DFT results

compound, space group, system, method, result
NiCoFe2, "P-6m2, No. 187", +1% (11-20) biaxial strain, PBEsol, calculated band gap 0.0 eV
NbTaLi2O6, "R3, No. 146", -2.4% (0001) biaxial strain, HSE06, calculated smallest direct gap 5.110 eV
Mg2LiNaF6, "Amm2, No. 38", -1% (100) biaxial strain, PBEsol+D3, calculated smallest direct gap 6.968 eV
HfCs4GeCl12, "R-3m, No. 166", -, PBEsol, bulk modulus 11 GPa